Simulation summary

| crystal | system | functional | remark | result |
|---|---|---|---|---|
| amorphous HfO2 with 6.7 OH/nm² | reaction O-H* + ZrCp(NMe2)3 → O-Zr(C5H5)(NMe2)2* + HNMe2 (ZrCp(NMe2)3 = (cyclopentadienyl)tris(dimethylamido)zirconium) at a full inhibitor layer of (dimethylamino)trimethylsilane (bound by SiMe3(NMe2) + H* → SiC3H9* + C2H7N; 2.5 per nm²), in-plane cell area 1.19 nm², pressure of the gas 10 Pa | transition-state theory on r²SCAN+rVV10 | not checked against measurements; a surface atom is drawn up, over an unknown barrier; an unconfirmed saddle; one patch of a glass that a learned potential made; other bonds change too; with estimated vibrations | log10 of the net rate per site in s⁻¹, ignoring competing reactions (150 °C) -21.5; log10 of the net rate per site in s⁻¹, ignoring competing reactions (250 °C) -18.4; log10 of the net rate per site in s⁻¹, ignoring competing reactions (350 °C) -16.3 |
| TiN(111), with a full layer of O in the places of the next N, and H on one O in three | bis(acetylacetonato)dioxomolybdenum adsorbed, 1.62 nm² cell | r²SCAN+rVV10 | not checked against measurements; includes a rearrangement of the surface | molecular adsorption energy (negative if bound) -1.76 eV |
| pristine W(110) | triisobutylaluminium adsorbed on a full inhibitor layer of aniline (bound by aniline → C6H6N* + ½ H2; 2.7 per nm²), less one molecule per cell,, A = 1.48 nm² per cell | transition-state theory on optB88-vdW//r²SCAN+rVV10 | not checked against measurements; with estimated vibrations | Arrhenius activation energy of molecular desorption (250 °C) 1.70 eV; log10 of the rate constant of molecular desorption in s⁻¹ (150 °C) -0.9; log10 of the rate constant of molecular desorption in s⁻¹ (250 °C) 3.0; log10 of the rate constant of molecular desorption in s⁻¹ (350 °C) 5.6 |
| dried a-SiO2 with strained, exposed Si sites and 1.4 free OH/nm² | reaction Ru(EtCp)2 → RuC14H17* + H* (Ru(EtCp)2 = bis(ethylcyclopentadienyl)ruthenium) at a full inhibitor layer of aniline (bound by aniline → C6H6N* + H*; 1.4 per nm²), less one molecule per cell,, A = 1.45 nm² per cell | HSE06-D3(BJ)//r²SCAN+rVV10 | not checked against measurements; one patch of a glass that a learned potential made; the slab has a lower form | reaction energy (from the separated reactants to the adsorbed products) -2.28 eV |